Formula; Symmetry; Method; Result
tetragonal IrNiNb₂; P4/mmm, No. 123; DFT (r2SCAN); "absorptive part of the interband relative permittivity at 3 eV 20; absorptive part of the interband relative permittivity at 5 eV 12"
double perovskite Mn₂NdBaO₆; -; r2SCAN+U; "absorptive part of the interband relative permittivity at 0.5 eV 2.7; absorptive part of the interband relative permittivity at 0.75 eV 2.8; absorptive part of the interband relative permittivity at 1 eV 2.9; absorptive part of the interband relative permittivity at 1.25 eV 2.7; absorptive part of the interband relative permittivity at 1.5 eV 2.9; absorptive part of the interband relative permittivity at 2 eV 3.4"